crystal  symmetry  system  method  remark  result  experimental value
Al9BaFe2  P6/mmm, hexagonal  cobalt on the iron site, 1 in 4  SevenNet-0 (machine-learned potential)  -  ΔE_sub -0.4 eV  -
AgBiIP  R3m, rhombohedral  -  MACE-MPA-0 (machine-learned potential)  -  elastic stiffness constant C44 0.74 GPa; Poisson's ratio from the Hill-averaged bulk and shear moduli 0.418; polycrystalline longitudinal sound velocity 1.921 km s⁻¹; transverse elastic wave velocity in the polycrystal 0.722 km s⁻¹; Debye temperature (elastic) 80.12 K  -
eta2-AlCu  -  tin on the aluminum site (next to 6 Al and 6 Cu), 1 in 15  MACE-MPA-0 (machine-learned potential)  -  ΔE_sub 1.1 eV  -
O3Y2  R-3c, rhombohedral  -  PBEsol  doubtful: it includes the strain energy of another functional's geometry  ΔEf -3.6 eV atom⁻¹  O3Y2 (Ia-3): formation enthalpy = -1907 kJ/mol (298 K)
AlN  F-43m, cubic  selenium on the nitrogen site, 1 in 16  PBE+D3(BJ)  doubtful  net spin magnetization integrated over the cell 0.344 Bohr magnetons; largest single-site spin moment (m_max) 0.052 Bohr magnetons  -
GeSb2SeTe3  -  neutral vacancy on the germanium sublattice in a sheet, 28-atom cell  WC  -  net spin magnetization integrated over the cell 0.059 Bohr magnetons; largest single-site spin moment (m_max) 0.011 Bohr magnetons  -
Ge3Si2Sn  I-4m2, tetragonal  -  PBE  -  bulk modulus B0 63 GPa  -
HK  Fm-3m, cubic  (110) surface, 15.9 Å film  HSE06  -  E_vac − E_CBM 0.8 eV  -
MgCdZn2SeTe3  Pm  -  WC  -  ΔEf -0.5 eV atom⁻¹  -
Au3Cd  Pm-3m  (111) surface, 4.9 Å film  PW91  -  vacuum work function 4.7 eV  -
Ga2HgSe4  C2, monoclinic  -  PBEsol  -  average electron effective mass 0.10 mₑ  -
AuGa  -  (001) slab, about 9 Å thick, with In for the outermost Ga  r2SCAN  doubtful  density of electronic states g(E) within roughly 0.2 eV on either side of the Fermi level 0.366 states/eV per atom  -
HfSSe  P-3m1, trigonal  free-standing 2D crystal, 4 layers  PBE  -  ionization energy 5.8 eV  -
Ru2GeSi  P21  (100) surface, 14.4 Å film  PBE  -  mean nearest-neighbour (NN) spacing 2.440 Å; vertical distance between the film's topmost and bottommost nuclei 12.94 Å; shortest interatomic contact 2.393 Å  -
C2HfN4RuTi4  C2, monoclinic  -  r2SCAN  -  mean separation ⟨d⟩ between hafnium and its 6 closest neighbors 2.199 Å; mean separation ⟨d⟩ between ruthenium and its 6 closest neighbors 2.194 Å  -
H4Li3Na  Pm-3m, cubic  -  PBEsol  -  static dielectric constant ε0 21  -
AlGaSb2  Cm, monoclinic  (010) surface, 6.6 Å film  PBE  -  ionization energy 4.7 eV  -
LuPd3  Pm-3m  (111) surface, 9.3 Å film  rev-vdW-DF2  -  density of electronic states g(E) within roughly 0.2 eV on either side of the Fermi level 0.550 states/eV per atom  -
AlGaN6Sc4  C2/m, monoclinic  -  r2SCAN  -  shortest interatomic contact 2.113 Å  -
In5P2As2Sb  I-4m2  (100) surface, 6.5 Å film  PBEsol  -  ionization energy 4.7 eV  -
γ-GaSe  -  arsenic on the selenium site (site 2 of 2), 1 in 14  r2SCAN+D3(BJ)  -  ΔE_sub 1.5 eV  -
C2HfSi  P3m1, trigonal  (11-20) surface, 5.0 Å film  r2SCAN  -  mean nearest-neighbour (NN) spacing 1.907 Å; vertical distance between the film's topmost and bottommost nuclei 3.609 Å; shortest interatomic contact 1.787 Å  -
KLaTi2O6  Fm-3m  -  PBE  -  atomic volume 12 Å3/atom  -
Ba2TiNbO6  Fm-3m  -  PBEsol  -  ρ 6.488 g/cm3; mean nearest-neighbour (NN) spacing 2.177 Å; lattice parameter a 8.060 Å; mean separation ⟨d⟩ between barium and its 12 closest neighbors 2.850 Å  -
open-framework Si (Si24)  -  (001) surface, 6.3 Å film, hydrogen-capped  r2SCAN  -  surface energy referenced to the bulk and molecular H2 0.086 J/m^2  -
Mn3Pt  P6_3/mmc, hexagonal  -  PBEsol  -  lattice parameter a 5.152 Å; unit cell dimension c 3.998 Å; ρ 13.01 g/cm3; mean nearest-neighbour (NN) spacing 2.402 Å; shortest interatomic contact 2.345 Å  -
NiCu3  R-3m  (11-20) surface, 6.2 Å film  PBE  doubtful: it includes the strain energy of another functional's geometry  γ_surf 2.1 J/m^2  -
Cd4S3Se  P-43m, cubic  -  WC  -  ω_max(Γ) of the simulation cell 291.4 cm⁻¹  -
FeB-type LaSi  Pnma  (010) surface, 5.9 Å film  PBE+D3(BJ)  -  vacuum work function 3.0 eV  -
Co  Fm-3m  (110) surface, 8.6 Å film  revPBE  -  density of electronic states g(E) within roughly 0.2 eV on either side of the Fermi level 1.090 states/eV per atom; spin polarization P close to the Fermi level -71.27 %; largest single-site spin moment (m_max) 1.879 Bohr magnetons  -
orthorhombic ClNaO4  Cmcm, orthorhombic  neutral vacancy on the oxygen sublattice (site 2 of 2), 36-atom cell, from the pure elements  PBE  doubtful: it includes the strain energy of another functional's geometry  E_f -0.1 eV  -
CdNi4O8Zn  I-4m2, tetragonal  -  PBE  doubtful: the cell and its end members may not have kept one structure  ΔH_mix relative to CdNi2O4 (I41/amd) and ZnNi2O4 (I41/amd) 12.38 meV atom⁻¹  -